Calculations on the reaction SiHCl3 → SiHCl2* + Cl* on amorphous Al2O3 with 7.2 OH per nm² (1.11 nm² cell) with rev-vdW-DF2//r2SCAN+rVV10 (remark: r2SCAN+rVV10 missed its lab check on barriers; includes a surface proton's move; one patch of a glass that a learned potential made; other bonds change too; the slab has a lower form) yield an activation energy Ea referenced to the adsorbed state of 0.26 eV.

With r2SCAN+rVV10, we obtain for the ligand transfer Cl* + HCOOH → HCOO* + HCl, which hands HCOO to a top Co atom (originally bonded to 5 Cl) on CoCl2(10-14) (1.49 nm² cell) (remark: this method missed its lab check on barriers) an activation energy Ea, referenced to the adsorbed state of 0.95 eV, an energy of the transition state relative to the isolated reactants of 0.04 eV, an activation energy of the reverse reaction, measured from the adsorbed products of 0.05 eV and an overall barrier including desorption (largest rise from any state to a later one) of 1.24 eV.

Calculations on the etch step (*Si)Si(OH)3 + H2O(g) + H2O(g) → *SiH + H2O(g) + Si(OH)4(g) (H2O breaking the last Si-Si back bond, with a second H2O as the proton's relay; once the site has reacted with 2 H2O) on H/Si₀.₅Ge₀.₅(100)-(2×1) at a coverage of one H on each dimer atom (before its 2.36 Å bond breaks, the reacting Si has bonded neighbors O at 1.63, 1.64, 1.65 Å and Si at 2.36 Å, simulation cell area 1.22 nm²) with HSE06-D3(BJ)//r2SCAN+rVV10 (remark: r2SCAN+rVV10 missed its lab check on barriers; one random arrangement of the alloy) yield a forward barrier from the adsorbed state of 1.06 eV and an E(TS) − E(separated reactants) of 0.11 eV.

With rev-vdW-DF2//r2SCAN+rVV10, we obtain for the reaction Hf-O-H* + SiMe3(NMe2) → Hf-O-SiMe3* + HNMe2 (next cycle's ligand exchange; following O-H* + HfCl4 → O-HfCl3* + HCl and then O-HfCl3* + H2O → O-HfCl2(OH)* + HCl and then O-HfCl2(OH)* + H2O → O-HfCl(OH)2* + HCl and then O-HfCl(OH)2* + H2O → O-Hf(OH)3* + HCl; the grafted Hf is bonded to one O and one OH of the surface) on α-cristobalite SiO₂(101) with 4.9 Q3 silanols (single Si-OH) per nm² (1.63 nm² simulation cell) (remark: r2SCAN+rVV10 missed its lab check on barriers; the barrier may be largely the molecule's release from another site) an Ea (relative to the adsorbed state) of 0.55 eV, an apparent activation energy (TS relative to the separated reactants) of -0.28 eV, a reverse reaction barrier relative to the adsorbed product state of 0.95 eV and an overall energy barrier including desorption (largest rise from any state to a later one) of 0.55 eV.